Computed values

crystal, space group, theory, median energy of the optical transitions [eV]
CaBi2ZrO6, R3, r²SCAN, 6.619
BaCdO2, P4/nmm, PBEsol, 6.429